## a C vacancy near the interface of SiO2 on 4H-SiC(11-20), 2.3 Å into the 4H-SiC from interface 1, at a site bonded to 4 Si
DFT (r2SCAN) results
remark: one site in one model; the carrier is trapped on other atoms nearby; involves a charge that breaks a bond of the interface's own; the same calculation in HSE06 missed its lab check
(+1/0) charge transition level above the VBM of 4H-SiC: 0.95 eV
(0/-1) charge transition level above the VBM of 4H-SiC: 1.93 eV